DFT results

r2SCAN+rVV10 predicts that Fm-3m NiSi2(111)/P63/mmc Ru(0001), lattice match 2 has an interfacial work of separation of 4.05 J m-2, a minimum distance across the interface d_min of 2.28 Å and a contact potential difference (CPD) of -0.679 eV. r2SCAN+rVV10 gives I4/mmm Bi2O2Te(101)/P42/mnm TiO2(110) an interfacial work of separation of 0.457 J m-2, a minimum distance across the interface d_min of 2.60 Å and an interface dipole potential step ΔV of -0.988 eV. r2SCAN+rVV10 predicts that I4/mcm TiSb2(101)/P63mc CdSe(10-10) (remark: this method failed a lab check: work of separation) has an interfacial work of separation of 0.669 J m-2. r2SCAN+rVV10 predicts that the Zr-terminated orthorhombic perovskite-structured SrZrO3(101)/Rh(111) interface (remark: this method failed a lab check: a work of adhesion's change between two substrates) has an interfacial work of separation of 1.61 J m-2, an effective work of adhesion min(W_sep, 2γ_metal) of 1.61 J m-2 and an angle of contact of 113 deg. r2SCAN+rVV10 predicts that Pnma CsPbBr3(010)/Fm-3m NaBr(100) has an interfacial work of separation of 0.379 J m-2, a minimum distance across the interface d_min of 2.96 Å and an interface dipole potential step ΔV of 0.146 eV. r2SCAN+rVV10 gives Pn-3m Cu2O(111) on Pmc21 AlInN2(100) [wurtzite (11-20)] an interfacial work of separation of 1.91 J m-2, a minimum distance across the interface d_min of 1.77 Å and an interface dipole potential step ΔV of 0.0110 eV. r2SCAN+rVV10 gives AgMg(110) on ZrO2(001) (baddeleyite structure) (remark: this method failed a lab check: a work of adhesion's change between two substrates) an interfacial work of separation of 1.34 J m-2, an effective work of adhesion min(W_sep, 2γ_metal) of 1.34 J m-2 and an angle of contact of 76.8 deg. r2SCAN+rVV10 gives Fm-3m LaTe(100) on P63/mmc Co(0001) an interfacial work of separation of 1.83 J m-2, a minimum distance across the interface d_min of 2.63 Å and a contact potential difference (CPD) of -1.99 eV.